Relaxed structures from a DFT study of interstitial C near the interface of Al2O3 on 4H-SiC(0001)

They can include metastable forms and reference structures, such as a clean host or a free molecule. Learned potentials proposed many of the starting structures, and made any amorphous part.

A periodic cell (Al100C151H8O162Si150, charge +1, net moment 1 μB), relaxed in HSE06:
571
Lattice="10.6706 11.0892 0 -11.5242 11.0892 0 0.2194 0.2714 24.2736" pbc="T T T"
C -3.331 11.87 0.135
C -5.009 17.718 0.129
C -0.767 3.077 0.241
C -3.77 3.77 0.241
C -4.597 6.671 0.228
C 0.502 8.177 0.248
C -2.359 8.916 0.229
C -5.502 9.622 0.178
C 5.574 9.649 0.179
C 7.763 11.922 0.167
C -1.184 14.164 0.249
C -4.195 14.808 0.183
C 3.876 15.546 0.211
C -0.023 19.289 0.18
C 0.039 0.07 0.29
C 1.295 5.229 0.341
C -7.669 7.505 0.292
C -8.517 10.444 0.296
C 2.632 10.507 0.269
C -0.373 11.209 0.283
C -6.344 12.573 0.317
C -2.899 19.994 0.274
C 2.205 2.291 0.353
C -1.622 5.985 0.434
C 4.768 12.634 0.355
C 1.813 13.441 0.382
C 0.867 16.318 0.365
C -2.066 17.055 0.417
C 3.578 7.345 0.69
Si -2.489 2.535 0.832
Si -6.35 6.202 0.792
Si -4.18 8.414 0.783
Si 6.853 8.374 0.77
Si 0.908 9.932 0.836
Si -5.023 11.344 0.804
Si 6.066 11.377 0.828
Si -2.906 13.599 0.79
Si -5.901 14.333 0.787
Si 0.454 1.812 0.892
Si 2.652 4.03 0.922
Si -3.359 5.468 0.923
Si 1.701 6.97 0.938
Si -7.169 9.197 0.912
Si 3.934 9.256 0.912
Si -10.243 9.875 0.882
Si -2.076 10.689 0.876
Si 8.984 10.673 0.87
Si 0.053 12.94 0.903
Si 5.192 14.379 0.88
Si -3.802 16.526 0.852
Si 1.257 18.103 0.855
Si -1.159 7.696 1.006
Si -8.031 12.134 0.98
Si 3.083 12.178 1.013
Si 2.218 15.157 1.019
Si -1.638 18.783 0.976
Si -0.388 4.736 1.058
Si -0.819 15.83 1.051
C 4.285 6.602 1.614
C -6.355 6.24 2.721
C 6.875 8.444 2.722
C -4.184 8.454 2.709
C -5.057 11.393 2.726
C 6.042 11.402 2.747
C -2.927 13.618 2.724
C -5.939 14.382 2.712
C 0.489 1.805 2.781
C -2.495 2.539 2.75
C 2.626 4.048 2.801
C -3.36 5.489 2.803
C 1.714 6.978 2.825
C -7.207 9.211 2.783
C 3.881 9.247 2.801
C -10.194 9.925 2.776
C 0.913 9.951 2.752
C -2.078 10.672 2.768
C 9.017 10.674 2.767
C -8.056 12.152 2.824
C 0.07 12.909 2.793
C 5.182 14.378 2.777
C -3.813 16.575 2.763
C 1.314 18.066 2.769
C -1.659 18.8 2.839
C -0.378 4.752 2.888
C 4.708 6.326 2.887
C -1.22 7.721 2.852
C 3.047 12.185 2.855
C 2.191 15.135 2.863
C -0.813 15.843 2.885
Si -1.232 1.308 3.405
Si -2.102 4.247 3.447
Si -5.076 5.013 3.406
Si -2.942 7.223 3.417
Si -5.908 7.962 3.362
Si -8.916 8.696 3.408
Si 2.173 8.725 3.428
Si -0.795 9.46 3.419
Si -3.782 10.175 3.384
Si 7.315 10.173 3.386
Si -6.753 10.917 3.412
Si 4.337 10.954 3.436
Si -9.771 11.644 3.416
Si 1.331 11.669 3.426
Si -1.654 12.404 3.395
Si -4.635 13.128 3.35
Si 6.466 13.133 3.386
Si -7.615 13.885 3.417
Si -2.536 15.335 3.42
Si -5.492 16.075 3.393
Si 2.617 16.868 3.419
Si -3.38 18.303 3.403
Si -1.233 20.531 3.42
Si 0.91 3.513 3.45
Si 2.943 5.752 3.502
Si 0.03 6.489 3.491
Si 5.19 8.08 3.477
Si 3.486 13.906 3.456
Si 0.481 14.618 3.468
Si -0.376 17.578 3.457
C -1.227 1.312 5.3
C 0.916 3.52 5.328
C -2.088 4.258 5.328
C -5.074 5.011 5.299
C -2.939 7.226 5.306
C -5.916 7.962 5.271
C 5.176 7.99 5.34
C -8.909 8.696 5.301
C 2.187 8.704 5.32
C -0.794 9.451 5.308
C -3.787 10.174 5.282
C 7.31 10.174 5.288
C -6.771 10.917 5.297
C 4.325 10.927 5.32
C -9.766 11.651 5.302
C 1.333 11.656 5.314
C -1.656 12.402 5.294
C -4.649 13.135 5.262
C 6.456 13.131 5.29
C -7.627 13.88 5.304
C 3.476 13.886 5.334
C 0.484 14.612 5.34
C -2.524 15.348 5.309
C -5.513 16.102 5.282
C 2.618 16.848 5.311
C -0.372 17.573 5.333
C -3.375 18.312 5.3
C -1.228 20.535 5.306
C 3.03 5.75 5.351
C 0.049 6.483 5.356
Si 0.482 1.789 5.935
Si -3.368 5.501 5.932
Si -6.346 6.245 5.928
Si 4.751 6.249 5.944
Si -1.236 7.728 5.94
Si -4.22 8.456 5.923
Si 6.891 8.463 5.948
Si -7.199 9.189 5.919
Si -10.189 9.924 5.928
Si 0.906 9.936 5.945
Si -2.085 10.678 5.919
Si 9.015 10.674 5.923
Si -5.066 11.407 5.908
Si 6.034 11.408 5.927
Si -8.056 12.144 5.918
Si 3.04 12.158 5.938
Si 0.051 12.886 5.938
Si -2.948 13.623 5.918
Si 8.154 13.622 5.935
Si -5.916 14.369 5.915
Si 5.187 14.375 5.931
Si 2.193 15.119 5.943
Si -0.808 15.844 5.94
Si -3.797 16.588 5.922
Si 1.335 18.066 5.943
Si -1.66 18.808 5.925
Si 2.616 4.007 5.955
Si -0.378 4.749 5.954
Si 1.75 6.987 5.971
Si 3.889 9.213 5.961
C 0.486 1.788 7.816
C 2.618 4.013 7.83
C -0.374 4.747 7.831
C -3.358 5.502 7.81
C 4.749 6.24 7.823
C 1.761 6.967 7.846
C -1.23 7.723 7.813
C -4.223 8.452 7.808
C 6.876 8.454 7.825
C -7.204 9.189 7.813
C 3.888 9.197 7.844
C 0.912 9.92 7.826
C -2.087 10.673 7.804
C 9.01 10.672 7.806
C -5.075 11.4 7.793
C 6.022 11.399 7.81
C -8.057 12.147 7.801
C 3.039 12.149 7.818
C 0.057 12.878 7.819
C -2.952 13.619 7.806
C 8.149 13.621 7.819
C -5.912 14.372 7.799
C 5.189 14.373 7.815
C 2.192 15.108 7.825
C -0.807 15.838 7.82
C -3.79 16.59 7.8
C 4.325 17.329 7.815
C 1.335 18.053 7.825
C -1.659 18.808 7.801
C 0.485 21.006 7.811
Si -0.81 3.011 8.435
Si -1.656 6.001 8.446
Si -2.519 8.948 8.442
Si 8.583 8.945 8.443
Si -8.484 10.425 8.447
Si -0.373 11.148 8.438
Si -3.381 11.891 8.436
Si 7.717 11.891 8.442
Si -6.345 12.64 8.417
Si 4.752 12.644 8.431
Si -9.328 13.373 8.447
Si 1.766 13.382 8.447
Si -1.24 14.103 8.427
Si -4.207 14.878 8.446
Si -7.192 15.598 8.44
Si 3.904 15.601 8.443
Si -2.083 17.087 8.437
Si 0.049 19.279 8.444
Si -0.797 22.233 8.432
Si 1.332 5.237 8.468
Si -4.636 6.726 8.456
Si 3.468 7.469 8.472
Si 0.474 8.196 8.464
Si -5.498 9.678 8.455
Si 5.6 9.681 8.478
Si 2.608 10.433 8.47
Si 6.889 14.881 8.459
Si 0.903 16.327 8.456
Si -5.06 17.813 8.46
Si 3.04 18.554 8.452
C -0.823 2.992 10.309
C -1.639 6.012 10.314
C -4.632 6.717 10.337
C -2.522 8.949 10.318
C 8.574 8.945 10.313
C -0.366 11.128 10.32
C -3.403 11.878 10.334
C 7.692 11.879 10.334
C -6.345 12.65 10.288
C 4.749 12.651 10.302
C -1.252 14.082 10.303
C -7.19 15.589 10.329
C 3.905 15.59 10.336
C -2.067 17.097 10.306
C -5.057 17.803 10.338
C 3.029 18.546 10.347
C 0.056 19.263 10.334
C -0.794 22.215 10.313
C 1.331 5.216 10.371
C 3.46 7.459 10.368
C 0.486 8.175 10.355
C -5.508 9.668 10.36
C 5.587 9.669 10.386
C -8.487 10.436 10.351
C 2.608 10.437 10.371
C -9.323 13.378 10.352
C 1.772 13.382 10.352
C -4.196 14.895 10.357
C 6.898 14.898 10.371
C 0.901 16.304 10.358
Si 0.478 1.769 10.896
Si 2.632 4.011 10.938
Si -0.412 4.73 10.935
Si 4.769 6.229 10.946
Si -7.217 9.178 10.948
Si -2.094 10.665 10.905
Si 9 10.661 10.896
Si 0.048 12.864 10.895
Si -2.964 13.6 10.888
Si 8.131 13.6 10.887
Si -5.894 14.365 10.902
Si 5.197 14.367 10.92
Si 2.2 15.103 10.939
Si -0.836 15.82 10.929
Si 4.337 17.323 10.942
Si -1.666 18.817 10.946
Si 0.481 20.977 10.947
Si -3.314 5.554 11.027
Si 1.757 6.931 10.974
Si -1.239 7.731 10.958
Si -4.221 8.433 10.995
Si 6.879 8.429 11.001
Si 3.878 9.185 10.978
Si 0.907 9.894 10.965
Si -5.119 11.394 10.974
Si 5.978 11.4 10.988
Si -8.033 12.165 10.951
Si 3.058 12.168 10.958
Si -3.736 16.638 11.023
Si 1.324 18.02 10.954
H 0.509 1.72 12.369
H 4.742 6.193 12.437
H 0.077 12.817 12.37
H 4.307 17.298 12.432
O -0.542 4.647 12.512
O -1.998 10.731 12.543
O 9.062 10.72 12.529
O -3.078 13.53 12.549
O 8.008 13.529 12.547
O -0.95 15.728 12.508
O 2.8 4.02 12.614
O 1.852 6.885 12.638
O -1.347 7.898 12.612
O -4.177 8.301 12.593
O 6.913 8.282 12.597
O -7.327 9.272 12.598
O 3.747 9.291 12.634
O 0.889 9.689 12.61
O -5.346 11.453 12.609
O 5.754 11.476 12.626
O -7.885 12.258 12.631
O 3.191 12.259 12.635
O -5.892 14.287 12.571
O 5.188 14.274 12.594
O 2.356 15.101 12.619
O -3.533 16.795 12.648
O 1.398 17.965 12.613
O -1.78 18.975 12.595
O 0.461 20.769 12.589
O -3.114 5.718 12.654
Al -2.985 7.414 13.54
Al -6.867 10.836 13.459
Al 4.237 10.879 13.511
Al -7.462 14.012 13.524
Al 3.61 13.985 13.54
Al -3.414 18.485 13.543
Al -1.756 4.045 13.629
Al -2.155 15.143 13.64
Al 2.04 8.491 13.676
Al -0.94 9.432 13.676
Al 9.132 12.1 13.743
Al -4.615 13.422 13.726
Al 6.47 13.391 13.72
Al 1.56 19.546 13.663
Al -1.382 20.494 13.668
Al -1.953 12.104 13.77
Al 2.563 5.402 13.926
Al 2.117 16.47 13.929
O -0.772 2.581 14.107
O -1.185 13.67 14.13
O 10.446 11.075 14.405
O -0.648 11.081 14.473
O -3.377 3.729 14.563
O -2.389 8.879 14.621
O -8.405 10.091 14.592
O -3.566 12.09 14.593
O 7.529 12.085 14.589
O 4.675 12.967 14.621
O -6.366 13.056 14.621
O -3.778 14.825 14.562
O -2.821 19.943 14.611
O 3.947 4.379 14.705
O 2.726 10.108 14.662
O 3.498 15.436 14.719
O 2.43 18.128 14.711
O 0.027 19.826 14.746
O 2.855 7.06 14.757
O 0.489 8.803 14.781
O 1.263 4.504 14.908
Al -10.047 10.974 14.876
Al 1.061 10.952 14.942
O -9.539 12.68 14.913
Al 0.69 2.739 15.05
O -1.356 5.19 14.999
O 1.578 12.661 14.953
O 0.84 15.578 14.95
O -1.753 16.284 15.012
Al 0.292 13.827 15.052
O -3.477 6.803 15.225
O -6.01 10.525 15.169
O 5.119 10.486 15.195
O -3.903 17.865 15.223
Al -3.158 5.107 15.671
Al -3.554 16.184 15.684
Al -4.422 11.177 15.775
Al 6.702 11.156 15.782
Al 0.123 5.45 15.897
Al -0.297 16.516 15.964
Al -7.341 9.602 16.07
Al 3.813 9.559 16.119
Al -2.978 8.363 16.206
Al -6.783 12.397 16.201
Al 4.317 12.353 16.244
Al -3.377 19.414 16.21
Al -7.065 15.395 16.386
Al 3.989 15.416 16.404
Al 2.817 7.101 16.519
Al 2.38 18.209 16.467
O -0.211 2.296 16.597
O 0.899 6.862 16.607
Al 0.35 8.595 16.578
O -10.612 10.563 16.615
O -0.545 13.438 16.628
O 0.521 17.931 16.586
Al -0.105 19.644 16.564
O 0.596 10.588 16.726
O 5.77 15.44 16.737
O -6.61 7.994 16.8
O -5.297 15.401 16.76
O 1.828 19.924 16.838
O 4.512 7.962 16.868
O 2.284 8.81 16.913
O -3.769 9.982 16.883
O 7.403 9.968 16.852
O -5.129 12.438 16.896
O 5.981 12.443 16.887
O -7.711 11.112 17.025
O -7.512 13.785 17.087
O 3.619 13.778 17.111
O 3.241 5.436 17.221
O -1.431 8.467 17.194
O 3.523 11.016 17.175
O 2.813 16.576 17.241
O -1.839 19.436 17.165
O -2.217 5.05 17.263
O -2.626 16.064 17.264
Al 0.118 0.843 17.524
O 0.353 4.589 17.483
Al -0.111 12.051 17.599
O -0.08 15.749 17.63
Al -1.079 3.518 17.687
O -3.845 7.419 17.687
Al -4.664 13.993 17.71
Al 6.384 14.026 17.68
Al -1.47 14.6 17.747
O -4.242 18.449 17.702
Al -9.274 10.351 17.862
Al 1.938 10.268 18.013
O -2.976 13.67 18.14
O 8.059 13.767 18.099
Al -5.517 7.741 18.175
Al 5.666 7.801 18.219
Al 1.9 4.861 18.274
Al -2.498 6.437 18.284
Al -2.889 17.461 18.317
O -9.792 12.062 18.364
Al 1.455 16.204 18.407
O -1.437 11.206 18.461
O 9.435 11.282 18.475
O 1.47 12.061 18.466
Al -8.28 13.002 18.486
Al 7.296 10.354 18.644
Al 2.869 13.153 18.581
O 0.508 8.934 18.701
Al -4.058 10.265 18.663
O 0.101 20.104 18.668
O 5.645 9.519 18.819
O -5.602 9.422 18.884
Al -1.276 9.443 18.859
O 2.35 3.353 19.144
Al -1.644 19.925 19.057
O -0.489 2.656 19.208
O -0.803 13.595 19.184
O 1.958 14.586 19.175
O -8.423 9.903 19.311
O 5.702 14.569 19.344
O -1.138 6.887 19.351
O -6.917 12.181 19.421
Al -2.346 12.504 19.432
Al 8.691 12.628 19.419
O -5.388 14.476 19.357
O -1.651 18.137 19.367
O 1.59 6.056 19.542
O -5.799 6.468 19.515
O -2.94 9.236 19.537
O 2.829 9.883 19.502
O -4.153 11.835 19.538
O 6.921 11.942 19.542
O 4.206 12.321 19.517
O 5.295 6.474 19.583
O 8.194 9.203 19.589
Al 4.445 10.554 19.55
O -3.073 5.553 19.72
Al 0.506 7.437 19.655
Al -6.838 10.398 19.679
O -3.403 16.499 19.696
O 1.309 17.476 19.66
Al -4.713 5.121 19.944
Al -5.054 16.138 19.942
Al 1.318 19.466 19.869
Al 0.98 2.737 20.127
Al 0.627 13.863 20.145
Al -5.568 13.023 20.429
Al 5.561 13.175 20.465
O -7.777 8.1 20.679
O -0.919 9.656 20.772
Al -1.802 6.159 20.879
Al -2.018 17.224 20.893
Al 4.146 6.579 20.989
O -10.025 12.342 21.022
O -1.423 20.69 21.008
Al -6.674 6.908 21.097
O -1.802 12.123 21.137
O 1.216 12.458 21.099
O 0.678 4.09 21.23
O 2.782 7.643 21.176
Al 2.758 9.403 21.223
O 9.276 12.334 21.189
O 0.319 15.224 21.192
O 4.426 10.16 21.333
O 3.317 5.048 21.393
Al 1.609 5.714 21.408
Al -2.539 9.18 21.361
O -6.614 10.296 21.44
Al 1.116 16.871 21.423
O 0.147 7.06 21.458
Al 8.244 9.09 21.454
Al -0.113 11.164 21.55
Al 10.691 11.25 21.495
O 0.891 20.228 21.524
O -7.094 13.406 21.604
O 3.03 16.558 21.622
O -2.764 7.387 21.689
O 6.51 8.475 21.715
O 4.093 13.701 21.651
O -4.966 16.136 21.719
O -0.42 17.901 21.675
O -3.06 18.295 21.728
O -4.64 5.197 21.791
O -5.341 7.904 21.831
O -4.242 13.351 21.759
O 6.871 13.55 21.765
O 1.19 9.774 21.878
O 7.276 10.701 21.944
O -1.818 4.736 22.021
O -3.777 10.324 21.969
O -2.175 15.643 21.957
Al -8.114 9.285 22.082
Al -8.584 12.389 22.114
Al 2.667 12.611 22.181
Al -3.119 11.995 22.374
Al 7.952 12.201 22.419
Al -4.673 17.976 22.377
O 4.955 6.79 22.494
Al -5.333 9.621 22.48
Al 5.806 9.868 22.451
Al -7.592 14.892 22.518
Al -3.801 15 22.472
Al -0.544 19.592 22.46
Al -3.447 4.024 22.557
Al -4.198 6.83 22.574
Al 0.104 8.56 22.616
Al -0.233 4.154 22.749
Al -0.613 15.226 22.745
Al 3.563 15.191 22.66
O -7.538 8.019 23.148
O -1.635 9.13 23.091
O -8.356 10.884 23.074
O -11.188 11.442 23.149
O -2.295 20.214 23.143
O 2.551 2.697 23.153
O 1.154 5.369 23.198
O 2.971 11.197 23.151
O -0.352 11.672 23.171
O 2.217 13.982 23.208
O 0.817 16.335 23.23
H -6.148 12.816 23.498
H 4.955 12.908 23.537
H -1.373 6.3 23.618
H -1.807 17.368 23.601
Si 4.989 6.339 24.082
C -7.038 15.66 24.258
